Simulation summary

DFT (r2SCAN) gives Hg2GeSiAs4 (I-42m) (on the lattice of Cd2GeSiAs4) a mean distance to the nearest neighbour of 2.463 Å and a mean distance from the Hg site to its 4 nearest neighbours of 2.612 Å.
HSE06+D3 gives α-CF4 (C2/c, monoclinic) (under 4 GPa) a mean distance to the nearest neighbour of 1.322 Å, a shortest distance from F to its first shell of neighbours of 1.322 Å and a longest distance from F to its first shell of neighbours of 1.322 Å.